First-principles data

- Rh-Co compound Rh₅Co [P4/mmm]: BLYP+SOC density of states within about 0.4 eV of the Fermi level 1.413 states/eV per atom, largest spin moment on one atom 1.431 μB, largest orbital moment on one atom, in size 0.071 μB